Computed values

* InMoSc₂C in P4/mmm, #123: r2SCAN ρ × λ (worst axis) 31.9 ×10⁻¹⁶ Ω m²
* C32H30N6O6V2 in P-1: HSE06 theoretical lowest direct bandgap 2.94 eV, theoretical band-gap energy (incl. SOC) 2.88 eV
* Ag₂SrAs₂ in I4/mmm, #139: r2SCAN incompressibility 67 GPa
* Cu₄ScSi₂ in R3̄m, #166: r2SCAN mean atoms-in-molecules (AIM) charge on Sc 1.60 e, mean atoms-in-molecules (AIM) charge on Cu -0.18 e, mean atoms-in-molecules (AIM) charge on Si -0.45 e